Calculated properties

When defect chalcopyrite Al2ZnSe4 is calculated with r2SCAN meta-GGA, the refractive index n_⊥ for polarisation normal to c is 2.373 and the refractive index n_c (E ∥ c) is 2.377.